First-principles data

Task: estimate the HSE06 ΔSCF on r²SCAN+rVV10 geometries result for an O atom (in Cl3H2HfO3Sn; bonded to H, Sn and Hf) of the adsorbed product of the step Sn-O-H* + HfCl4 → Sn-O-HfCl3* + HCl (earlier: SnCl4 binds at O-H and loses Cl as HCl, then H2O replaces the grafted group's Cl with OH, releasing HCl (three times)) on α-cristobalite SiO2(101) with 4.9 single silanols per nm² (coverage 0.61 per nm²) (remark: its lab check passed, but had no case like this; the product may have lower forms).
Answer: O 1s core ionization energy (relative to the vacuum level of the surface with no adsorbate, calibrated using one experimental peak) 538.54 eV and O 1s CLS relative to the substrate component 0.59 eV